Calculated properties

TiHfSr₂O₆ [Amm2], +3% (001) biaxial strain by PBEsol (remark: doubtful) → harmonic mean of the directional hole effective masses 1.554 m_0
PbSnPAs [R3m] by PBE+D3(BJ) → harmonic mean of the directional hole effective masses 0.412 m_0
Hf₂CaSrO₆ [P4/mmm] by vdW-DF-cx (remark: doubtful) → harmonic mean of the directional hole effective masses 1.250 m_0
ZrSrO₃ [Imma] by PBEsol (remark: doubtful) → harmonic mean of the directional hole effective masses 2.198 m_0